First-principles data

We ran r2SCAN on B at the Σ = 9 (221)[1-10] symmetric tilt grain boundary in bcc Mo (1.12 solute atoms per nm²) (remark: this method missed its lab check) and found that its impurity segregation energy at its preferred segregation site, relative to its preferred site in bulk molybdenum (negative if bound) is -2.95 eV.